Computed values

| crystal | system | functional | remark | result |
|---|---|---|---|---|
| amorphous HfO$_2$ with 6.7 OH/nm² | reaction O-H* + ZrCp(NMe2)3 → O-Zr(C5H5)(NMe2)2* + HNMe2 (ZrCp(NMe2)3 = (cyclopentadienyl)tris(dimethylamido)zirconium) at a full inhibitor layer of aniline (bound by aniline + OH* → C6H6N* + H2O; 4.2 per nm²), surface cell area 1.19 nm² | ωB97M-V//r2SCAN+rVV10 | not checked against measurements; a surface atom is drawn up, over an unknown barrier; one patch of a glass that a learned potential made | E(adsorbed products) − E(separated reactants) 0.86 eV; overall reaction energy, separated reactants to separated products 0.77 eV |
| bare Mo(110) | reaction MoF6 → MoF4* + F* + F* at a full inhibitor layer of aniline (bound by aniline → C6H6N* + ½ H2; 2.6 per nm²), less one molecule per cell,, 1.54 nm² cell | optB88-vdW//r2SCAN+rVV10 | not checked against measurements | E(adsorbed products) − E(separated reactants) -3.90 eV |